Computed values

amorphous HfO2 with 6.7 OH per nm², tetrakis(dimethylamido)hafnium adsorbed on a full inhibitor layer of 1,3-dimethylimidazol-2-ylidene (bound by IMe + H* → C5H9N2*; 0.8 per nm²), 1.19 nm² cell | transition-state theory on ωB97M-V//r²SCAN+rVV10 (remark: not checked against measurements; crowded by its periodic images; one patch of a glass that a learned potential made; with estimated vibrations) | Arrhenius activation energy of molecular desorption at 250 °C: 2.20 eV | decadic logarithm of the molecular desorption rate constant in s⁻¹ at 150 °C: -1.5 | decadic logarithm of the molecular desorption rate constant in s⁻¹ at 250 °C: 3.5 | decadic logarithm of the molecular desorption rate constant in s⁻¹ at 350 °C: 6.9